According to r2SCAN+DMFT at 600 K with J = 0.73 eV and a fixed double counting, YCr2Si2 (space group I4/mmm) (j: 0.73, double counting: fixed, bands: r2scan, kelvin: 600) has a magnetic ions' share of the states at the poorer edge of the gap by DMFT, taken as 0 if there is no gap or a wide band sets it of 0.00 %.
At the PBEsol+DMFT at 600 K with a fixed double counting level, CoPd5Bi4Se4 (space group C2) (double counting: fixed, bands: pbesol, kelvin: 600) shows a magnetic ions' share of the states at the poorer edge of the gap by DMFT, taken as 0 if there is no gap or a wide band sets it of 0.00 %.
According to PBEsol+DMFT at 600 K, monoclinic Ca5Fe2N6 (space group C2/c, No. 15) (double counting: following, bands: pbesol, kelvin: 600) has a magnetic ions' share of the states at the poorer edge of the gap by DMFT, taken as 0 if there is no gap or a wide band sets it of 0.00 %.
At the r2SCAN+DMFT at 600 K with a fixed double counting level, trigonal Na7CaTi8Te16 (space group P-3m1, No. 164) (double counting: fixed, bands: r2scan, kelvin: 600) shows a magnetic ions' share of the states at the poorer edge of the gap by DMFT, taken as 0 if there is no gap or a wide band sets it of 0.00 %.
At the PBEsol+DMFT at 600 K with a fixed double counting level, CoV2O4 (space group I41/amd) (double counting: fixed, bands: pbesol, kelvin: 600) shows a magnetic ions' share of the states at the poorer edge of the gap by DMFT, taken as 0 if there is no gap or a wide band sets it of 0.00 %.
At the PBEsol+DMFT at 600 K with a fixed double counting level, TiVMn3Sn (space group P3m1) (double counting: fixed, bands: pbesol, kelvin: 600) shows a magnetic ions' share of the states at the poorer edge of the gap by DMFT, taken as 0 if there is no gap or a wide band sets it of 0.00 %.
At the PBEsol+DMFT at 600 K with J = 0.38 eV level, tetragonal MnTaN (space group P4/nmm, No. 129) (j: 0.38, double counting: following, bands: pbesol, kelvin: 600) shows a magnetic ions' share of the states at the poorer edge of the gap by DMFT, taken as 0 if there is no gap or a wide band sets it of 0.00 %.
According to PBEsol+DMFT at 600 K with a fixed double counting, MgCoN (space group P42/mmc) (double counting: fixed, bands: pbesol, kelvin: 600) has a magnetic ions' share of the states at the poorer edge of the gap by DMFT, taken as 0 if there is no gap or a wide band sets it of 0.00 %.